Simulation summary

compound  symmetry  case  functional  surface energy γ [J m-2]
CaLa4Te5  No. 139  (100) facet, 9.0 Å thick film  PET-MAD-S 1.6 (machine-learned potential)  0.81